First-principles data

With DFT (r2SCAN), we obtain for ordered ZnS0.2Te0.8 (space group R3m) a lattice parameter a of 4.232 Å and a unit cell dimension c of 51.66 Å.